Computed values

crystal  case  method  remark  result
vacuum-separated HfO2 (100) slab containing 6 cation planes and constructed from the antipolar orthorhombic structure (space group Pbca)  indexed with a = 10.0 Å, b = 5.2 Å, c = 5.0 Å, coverage of 4 H2O per 26 Å² on each surface  HSE06 on r2SCAN+rVV10 geometries  this method missed its lab check; some molecules are loosely bound and turn easily; sensitive to the arrangement of H; the k-mesh can miss a band edge  IE from the bulk valence band edge (two-face mean) 8.79 eV
freestanding ZrO2 membrane with (011) faces and 8 cation layers, derived from the polar oIII polymorph (Pca2_1)  polar axis along c, 3 O per surface replaced by 2 F each, per 38 Å² cell  r2SCAN+rVV10  the same calculation in HSE06 missed its lab check; the k-mesh can miss a band edge  ionisation potential from the bulk valence band maximum at the positively polarised face 8.17 eV; ionisation potential from the bulk valence band maximum at the negatively polarised face 9.90 eV
t-Hf0.5Zr0.5O2 (112) slab in vacuum (P42/nmc, 8 cation layers)  indexing cell 3.6 × 3.6 × 5.2 Å, alternate-plane Hf/Zr order, substitution per face: 1 × (2 Cl for one O) per 37 Å²  one-shot HSE06 on r2SCAN+rVV10 orbitals and geometries  not checked against measurements; the film left that phase as it relaxed, and what it became depends on the search; the k-mesh can miss a band edge  ionisation potential averaged over the two faces 9.04 eV; mean electron affinity of the two faces 3.84 eV; calculated band gap (counting any surface states) 5.19 eV